Calculated properties

Calculations on orthorhombic CsNa₂P in Pmmn, orthorhombic with SCAN+rVV10 yield a hole mass (harmonic mean over directions) of 1.299 m_e. Calculations on trigonal AlAsCsH in P3m1, trigonal (under biaxial strain of +1.6% in the (0001) plane) with SCAN yield a hole mass (harmonic mean over directions) of 1.158 m_e, an energy relative to the unstrained cell of 3.437 meV/atom and a mean in-plane stress, positive in tension of 1.405 GPa. Calculations on trigonal BeSe₂TeZn₂ in P3m1, trigonal with DFT-r2SCAN yield a hole mass (harmonic mean over directions) of 0.315 m_e. Calculations on orthorhombic LaSSe₂Yb in Cmc2₁, orthorhombic (uniaxially strained by +0.75% along [010]) with DFT-PBEsol (remark: 4f levels left out) yield a hole mass (harmonic mean over directions) of 0.491 m_e, an energy relative to the unstrained cell of 0.218 meV/atom and a uniaxial stress, positive in tension of 0.401 GPa. With DFT-PBEsol, we obtain for orthorhombic Al₄As₄GaSb in Imm2, orthorhombic a hole mass (harmonic mean over directions) of 0.206 m_e, a shear modulus (Hill average) of 37.33 GPa, a Young's modulus (Hill average) of 94.55 GPa, a Poisson's ratio (Hill average) of 0.266 and a Vickers hardness (empirical estimate) of 5.637 GPa. Calculations on monoclinic C₇H₃F₂As in P2₁/m, monoclinic (external pressure of 4 GPa) with DFT (LDA) yield a hole mass (harmonic mean over directions) of 1.945 m_e. With DFT-PBEsol, we obtain for triclinic GaO₈ScV₂ in P1̄, triclinic a hole mass (harmonic mean over directions) of 2.486 m_e. Calculations on rhombohedral CaCl₆Ti in R3̄m, rhombohedral with r2SCAN+D3(BJ) (remark: doubtful: it relaxed to a cell whose proportions differ from the given one's by over 8%) yield a hole mass (harmonic mean over directions) of 3.539 m_e.